Calculated properties

According to r2SCAN, GaMnTiC (space group P-3m1, no. 164) has a closest Mn–C contact distance of 2.01 Å, a closest Ti–C contact distance of 2.09 Å and a closest Mn–Ga contact distance of 2.69 Å.

At the r²SCAN+U shifted to the HSE06 gap level, VRbOF3 (space group Pbam, no. 55) shows a refractive index extrapolated to infinite wavelength of 1.57, a high-frequency dielectric constant of 2.46, an index of refraction at 589 nm of 1.59, a long-wavelength refractive-index anisotropy of 0.229, a birefringence at 589 nm of 0.244 and an Abbe number (νd) of 50.

At the HSE06 level, Bi2BaRb2O7 (space group I4/mmm, no. 139) shows a calculated direct band gap of 0.86 eV, a calculated Eg^SOC of 0.46 eV and a calculated direct band gap with SOC of 0.85 eV.

According to r2SCAN, AlTaZr2 (space group P4/mmm, no. 123) has an imaginary dielectric function ε2 (interband only) at 3 eV of 18 and an imaginary dielectric function ε2 (interband only) at 5 eV of 13.

At the r2SCAN level, Al9Ir2Sr (space group P6/mmm, no. 191) shows a calculated VBM–CBM gap of 0.00 eV.

At the r2SCAN level, ZnPdYSi2 (space group I-4m2, no. 119) shows a silicon 3p occupation number per atom of 3.3 and a Si 3p-band center vs. EF (occupied states) of -3.87 eV.

According to r2SCAN, Ga5Cu2Ti5 (space group C2/m, no. 12) has a zz component of the Cu electric-field-gradient tensor in its principal axis system of 2.01 ×10²¹ V/m², an asymmetry parameter of the electric field gradient at Cu of 0.41, an absolute value of the nuclear quadrupole coupling constant of copper of 10.7 MHz and a highest nuclear quadrupole resonance frequency of copper of 5.49 MHz.

According to r2SCAN, Au2Pd5Ti (space group I4/mmm, no. 139) has a free-carrier plasma frequency of 3.35 eV, a root mean square (RMS) electron velocity on the Fermi surface of 3.95 ×10⁵ m/s, a figure of merit ρ0λ of 22.2 ×10⁻¹⁶ Ω m², an ωp,min of 3.26 eV, a largest principal plasma frequency of 3.53 eV and a resistivity–mean free path product along the best axis of 21.5 ×10⁻¹⁶ Ω m².

According to r2SCAN, Tl8Bi (space group I4/mmm) has a CIE L* of 88, a colour parameter a* of 1, a CIE 1976 b* coordinate of 0.00 and a chroma (C*ab) of 1.

At the r2SCAN level, CaSb10O10S6 (space group C2/c, no. 15) shows a zz component of the Ca electric-field-gradient tensor in its principal axis system of 1.90 ×10²¹ V/m², an asymmetry parameter of the electric field gradient at Ca of 0.57, an absolute value of the nuclear quadrupole coupling constant of calcium of 1.88 MHz and a highest nuclear quadrupole resonance frequency of calcium of 0.388 MHz.

According to r2SCAN, CaLi2SiS4 (space group I-42m, no. 121) has a mean Bader basin volume V_Bader of Li of 3.7 Å3, a mean Bader basin volume V_Bader of Ca of 14.4 Å3, a mean Bader basin volume V_Bader of Si of 5.4 Å3 and a mean Bader basin volume V_Bader of S of 31.9 Å3.

According to r2SCAN, AuAgF5 (space group P-1, no. 2) has a hole eff. mass (a direction) of 0.54 m_e, a hole effective mass at 13° from the c* axis of 3.8 m_e and a hole mass 20° off the (010) normal of 5.3 m_e.

According to r²SCAN+rVV10, In2CuSe3S (space group P1, no. 1) has an absolute value of the nuclear quadrupole coupling constant of sulfur of 14.0 MHz and a highest nuclear quadrupole resonance frequency of sulfur of 7.15 MHz.

According to r²SCAN+rVV10 shifted to the HSE06 gap, C5H6AgClN4O6 (space group P-1, no. 2) has a refractive index extrapolated to infinite wavelength of 1.74, a high-frequency dielectric constant of 3.04, an index of refraction at 589 nm of 1.78, a long-wavelength refractive-index anisotropy of 0.356, a birefringence at 589 nm of 0.392 and an Abbe number (νd) of 31.

According to r2SCAN, AlZnPd2Sc4 (space group R-3m, no. 166) has an unscreened Drude plasma energy of 4.44 eV, a smallest eigenvalue of the unscreened plasma frequency tensor of 4.25 eV, a lowest plasmon energy of 13.04 eV, an opaque-surface solar absorptance α_sol of 45 %, a VLT (10 nm film) of 45 % and a hyperbolic window width of 0.00 eV.

At the r2SCAN level, Nb2SrAs2 (space group I4/mmm, no. 139) shows a reflectance at a wavelength of 450 nm of 45 %, a reflectance at a wavelength of 550 nm of 42 %, a reflectance at a wavelength of 633 nm of 43 % and a reflectance at a wavelength of 650 nm of 42 %.

At the r²SCAN + SOC level, MgMnRu2 (space group P4/mmm) shows a MAE per unit volume of 1.63 MJ/m³ and a magnetocrystalline energy of 0.57 meV per magnetic atom.

According to r2SCAN, La3PdIn12 (space group P4/mmm) has a formation enthalpy of -0.47 eV per atom.

According to r2SCAN, La2Co3PtAs4 (space group P-4m2) has a formation enthalpy of -0.84 eV per atom.

At the r²SCAN shifted to the HSE06 gap level, NbSr2RbO5 (space group Immm, no. 71) shows an absorption threshold for vertical transitions at α = 1 μm⁻¹ of 4.86 eV, a calculated blueshift of the absorption onset from the bandgap of 0.53 eV, an absorption threshold for vertical transitions at α = 10 μm⁻¹ of 5.15 eV, an absorption coefficient at 589 nm from direct transitions of 0.00 per μm and an ideal solar cell efficiency for a 0.5 μm thick absorber with direct absorption only of 0.0 %.

At the HSE06 level, tetragonal double perovskite WCdSr2O6 (space group I4/m, no. 87) shows a calculated direct band gap of 4.64 eV, a calculated Eg^SOC of 4.57 eV and a calculated direct band gap with SOC of 4.57 eV.

According to r2SCAN, IrCaPN (space group P4/nmm, no. 129) has a closest P–N contact distance of 1.61 Å, a closest Ca–N contact distance of 2.32 Å and a closest Ir–P contact distance of 2.34 Å.

According to r2SCAN, IrZrLa2As2O2 (space group P-4m2, no. 115) has a shear modulus of 42.8 GPa, a Young's modulus (Y) of 112 GPa, a Poisson's ratio of 0.30, a density ρ of 7.89 g/cm^3, an inverse volume compressibility of 91.9 GPa and a Ranganathan–Ostoja-Starzewski anisotropy index of 0.27.

At the r2SCAN level, Ga3Zn4CuSr2 (space group P-4m2, no. 115) shows an absolute value of the nuclear quadrupole coupling constant of copper of 20.9 MHz and a highest nuclear quadrupole resonance frequency of copper of 10.4 MHz.

At the r²SCAN+U+rVV10 level, CoCs3Br5 (space group I4/mcm, no. 140) shows a closest Co–Br contact distance of 2.41 Å and a closest Cs–Br contact distance of 3.54 Å.

According to r2SCAN, TaNb12In3 (space group Pmmm) has a density ρ of 9.15 g/cm^3.

At the r2SCAN level, SnMgLa (space group Pnma, no. 62) shows a zz component of the La electric-field-gradient tensor in its principal axis system of 4.61 ×10²¹ V/m², an asymmetry parameter of the electric field gradient at La of 0.67, an absolute value of the nuclear quadrupole coupling constant of lanthanum of 22.9 MHz, a highest nuclear quadrupole resonance frequency of lanthanum of 4.68 MHz, a zz component of the Mg electric-field-gradient tensor in its principal axis system of 0.51 ×10²¹ V/m² and an asymmetry parameter of the electric field gradient at Mg of 0.75.

According to r2SCAN, Zn2Pt3Nb (space group P4/mmm, no. 123) has a product of resistivity and electron mean free path along the least favourable axis of 12.1 ×10⁻¹⁶ Ω m².

According to r2SCAN, Zn2Pt2MgY (space group P-3m1, no. 164) has an average partial charge on yttrium by Bader partitioning of 1.83 e, an average partial charge on magnesium by Bader partitioning of 1.60 e, an average partial charge on platinum by Bader partitioning of -1.79 e and an average partial charge on zinc by Bader partitioning of 0.07 e.

According to r²SCAN+rVV10, BaAl4Te7 (space group Pc) has an electron mass 3° off the a-axis of 0.17 m_e, an effective mass of electrons along the crystallographic b axis of 0.81 m_e and an electron effective mass me* at 3° from the (001) normal of 1.1 m_e.

According to r2SCAN, Zr2MnS4 (space group C2/m, no. 12) has a shear modulus of 44.2 GPa, a Young's modulus (Y) of 110 GPa, a Poisson's ratio of 0.25, a density ρ of 4.41 g/cm^3, an inverse volume compressibility of 71.7 GPa and a Ranganathan–Ostoja-Starzewski anisotropy index of 0.33.

At the r2SCAN level, In2RhBa3 (space group C2/c, no. 15) shows a Fermi-level density of states of 0.63 per eV per atom.